Computed values

- GaInMgO$_{4}$ (R3m): r²SCAN elastic constant C$_{11}$ 259 GPa, elastic constant C$_{12}$ 141 GPa, elastic constant C$_{13}$ 118 GPa, elastic constant C$_{33}$ 253 GPa, elastic constant C$_{44}$ 75.0 GPa, elastic constant C$_{14}$ -10.8 GPa